First-principles data

crystal & symmetry & functional & atomic volume [Å³ per atom] \\
\hline
Ca2Ga2Se2S3 & P1 & DFT-HSE06 & 25 \\
ZrRhSb & F-43m & r2SCAN+rVV10 & 21 \\